Compound  Space group  Case  Functional  Remark  Result
short-circuited capacitor of monoclinic P21/c ZrO<sub>2</sub> (001) between Ta-terminated TaN(111) electrodes  -  8 cation planes thick, clamped to the polar phase's lattice, twofold axis a along the polar phase's long axis, rock-salt TaN strained to fit the film, abrupt single-domain model  r2SCAN+rVV10  the same calculation in HSE06 missed its lab check  Schottky barrier for electrons, averaged over the two electrodes 0.35 eV; mean VBO of the two electrode interfaces (E<sub>F</sub> − E<sub>V</sub>) 3.85 eV
SiO<sub>2</sub>(101) (α-cristobalite, 4.9 single silanols/nm²)  -  band of the symmetric Hf-O stretch of O bonded to C and Hf (mixed with the O-C stretch of CH3 bonded to O; one mode per cell) at the reacting site after the step O-Hf(OMe)3* + H2O → O-Hf(OH)(OMe)2* + MeOH (earlier: Hf(OMe)4 monomer binds at O-H and loses OMe as MeOH), lateral cell size 1.6 nm²  DFT-PBEsol  not checked against measurements; the product may have lower forms; less sure, as it couples to atoms that were held; rough, from few k-points  infrared intensity per cell, sum of the two in-plane polarizations 50 km/mol
bare Ta(110)  -  ordered monolayer of the carboxylic acid C7H6O2 (R-COOH → RCOO* + ½ H2, R = phenyl), 5.21 molecules per nm², 2 per cell  rev-vdW-DF2  this kind of calculation missed its lab check; such changes were mostly too negative; a carboxylate has bent over, and binds through its carbon too  coating-induced work function change -1.28 eV
zinc-blende ZnS(110) with 1 ML of H<sub>2</sub>S (one per surface Zn), one-third dissociated into SH and H  -  band of the S-H stretch of weakly hydrogen-bonded SH2 bonded to Zn (one mode per cell) at the reacting site after the step S-H* + HfCl4 → S-HfCl3* + HCl, lateral cell size 1.2 nm²  rev-vdW-DF2  not checked against measurements; the product may have lower forms  absolute IR intensity A per cell (E-field perpendicular to the surface) 1.0 km/mol
amorphous In-Ga-Zn oxide (In:Ga:Zn = 2:3:1)  -  Ga atom (bonded to 5 O; 3.89 Å from the defect) at an O vacancy with one H 5.5 Å away (charge +1; as H on metal; the missing O was bonded to 1 In and 2 Ga; the metals nearest to the vacant site are Ga at 1.8 Å, Ga at 2.1 Å, In at 2.3 Å, Ga at 2.8 Å and Ga at 3.3 Å)  DFT-r2SCAN  not checked against measurements; a learned potential made the glass; without the cell's charged background, about 0.2 eV higher per unit of positive charge; with the core hole its sign may differ  Ga 1s XPS binding energy shift (initial-state approximation) referenced to the mean of all Ga sites in the defect-free film -0.07 eV; Ga 1s binding energy shift in the initial-state approximation, relative to the same atom without the defect 0.17 eV
atomic Cl adsorbed on Si-terminated CoSi2(111) precovered with 0.7 iPr-dad per nm²  -  1.49 nm² cell, iPr-dad: 1,4-diisopropyl-1,4-diazabutadiene  optB88-vdW//rev-vdW-DF2  the same calculation in rev-vdW-DF2 missed its lab check on clean surfaces; the clean surface's cell may differ in width  E<sub>ads</sub> − E<sub>ads</sub>(clean surface), positive if weaker -0.13 eV
reaction Mo(cyclo[CCHCHCHCH])(Cp)* → Mo(Cp)* + cyclo[CCHCHCHCH]* on Mo/N-terminated β-Mo2N(001)  -  -  r2SCAN+rVV10//rev-vdW-DF2  this method puts whole depositions too far uphill; an adsorbate's ring lies on the surface, and has nearly left its metal  Δ<sub>r</sub>E for separately adsorbed species 0.45 eV
amorphous In-Zn oxide (In:Zn = 1:2)  -  O atom (of a hydroxyl; neighbours Zn at 2.00 Å (which has 4 O), In at 2.17 Å (6 O), In at 2.24 Å (6 O); H at 1.020 Å; 1.02 Å from the defect) at interstitial H (charge +1; as a hydroxyl; nearest metals Zn at 2.3 Å, Zn at 2.4 Å, In at 2.4 Å, Zn at 2.4 Å and In at 2.8 Å)  r2SCAN with half a core hole  such values missed their lab check; a learned potential made the glass  E<sub>onset</sub>(with defect) − E<sub>onset</sub>(without defect) for the same atom's O K-edge absorption 1.81 eV; shift in the center of gravity of the O K-edge absorption relative to the same atom without the defect 1.77 eV
amorphous In-Ga-O with In:Ga = 2:1  -  O atom (bonded to 2 In and 1 Ga; to 3 In and 1 Ga without the defect; 2.47 Å from the defect) at an O vacancy with one H 4.1 Å away (charge -1; as H on metal; the missing O was bonded to 1 In and 2 Ga; the metals nearest to the vacant site are In at 1.6 Å, In at 1.6 Å, In at 2.9 Å, In at 3.2 Å and Ga at 3.5 Å)  HSE06 on r2SCAN geometries  such values missed their lab check; a learned potential made the glass; metals trap two of the electrons, and in HSE06 such forms are almost never as stable as charge +1  C_Q (e²qQ/h) of ¹⁷O 5.12 MHz
CuAl2  I4/mcm  randomly placed Ti atoms on Al sites, 6.2 per 100 lattice sites, or 9% of the Al sites, atoms at rest, averaged over directions  r2SCAN + Kubo-Greenwood on PBEsol geometries  -  ρ<sub>0</sub> 64.3 uOhm cm; ρ<sub>res</sub>/c (c = defect concentration) 10 μΩ cm per % of sites
amorphous Ga-Zn oxide (Ga:Zn = 1:1)  -  O atom (bonded to 1 Ga and 3 Zn; 3.30 Å from the defect) at an O vacancy (charge 0; the missing O was bonded to 1 Ga and 2 Zn; nearest metals Ga at 1.5 Å, Zn at 1.8 Å, Zn at 2.1 Å, Ga at 2.8 Å and Ga at 3.3 Å)  DFT-r2SCAN  not checked against measurements; a learned potential made the glass; with the core hole its sign may differ  O 1s XPS binding energy shift (initial-state approximation) referenced to the mean of all O sites in the defect-free film -0.33 eV; O 1s binding energy shift in the initial-state approximation, relative to the same atom without the defect 0.00 eV
adsorbed PCl<sub>3</sub> on a bare monoclinic HfO<sub>2</sub> (-111) surface  -  intact molecule, surface coverage 0.76 nm^-2  r2SCAN+rVV10  at best metastable, as a reacted form is lower in r2SCAN+rVV10  net atoms-in-molecules (Bader) charge on the adsorbate 0.01 e; ΔE<sub>vac</sub> on adsorption 1.26 eV
2×1-reconstructed clean Ge(001)  -  reaction In (adatom) + Ge (top layer) → In (top layer) + Ge (adatom) (an adatom's exchange into the top layer), 2.56 nm² slab cell  r2SCAN+rVV10  -  zero-point energy difference between transition state and initial state -0.02 eV; difference in zero-point energy between products and reactants (products minus reactants) 0.00 eV
Si–O bond-breaking reaction of the HF<sub>2</sub>⁻ anion with the silylated oxide or low-κ film model cluster Si(C<sub>2</sub>H<sub>5</sub>)(CH<sub>3</sub>)<sub>2</sub>-OSiH<sub>3</sub> in water  -  microsolvated by 3 extra waters, 1 mol/L etchant, associative route  r2SCAN-D4/SMD//B3LYP-D4  this method missed its lab check  Gibbs free energy of the reactant complex relative to the separated reactants at 25 °C 23.9 kJ mol⁻¹; activation free energy from the separated reactants to the first transition state (Si–F bond formation) at 25 °C 89.2 kJ mol⁻¹; ΔG(INT) vs. separated reactants (adduct, 25 °C) 80.2 kJ mol⁻¹; Gibbs free energy ΔG at 25 °C of the second transition state, in which the Si–O bond breaks and H is transferred, referenced to infinitely separated reactants 82.4 kJ mol⁻¹; Gibbs free energy change from the separated reactants to the product complex at 25 °C 22.6 kJ mol⁻¹
amorphous 5:1:3 indium-gallium-zinc oxide  -  O atom (bonded to 1 In, 1 Ga and 2 Zn; 2.88 Å from the defect) at interstitial H (charge -1; as H on metal; nearest metals In at 1.8 Å, In at 2.0 Å, Zn at 2.5 Å, Zn at 2.7 Å and In at 2.9 Å)  DFT-r2SCAN  such values missed their lab check; a learned potential made the glass; usually not the lowest form at this charge  C_Q (e²qQ/h) of ¹⁷O -1.51 MHz; η (EFG) 0.61
Ir  Fm-3m  Mn-N pair (Mn on Ir's site and interstitial N), 108 atoms in the defect-free supercell  PBEsol on rescaled r2SCAN geometries  not checked against measurements; the functionals find different magnetic states; only an order of magnitude, with no vibrational entropy  log₁₀ K<sub>eq</sub> for the pairing reaction X + Y ⇌ XY at 100 °C (dilute limit, concentrations normalized per host atom) 10.9; log₁₀ K<sub>eq</sub> for the pairing reaction X + Y ⇌ XY at 400 °C (dilute limit, concentrations normalized per host atom) 6.3